Simulation summary

When CdZn₃Te₄ (P4̄3m, No. 215) is calculated with HSE06 hybrid DFT, the total magnetic moment per atom is 0.00 μ_B/atom.

When CaReB4 (Cmmm) is calculated with r2SCAN meta-GGA, the cell volume per atom is 10.3 Å3/atom.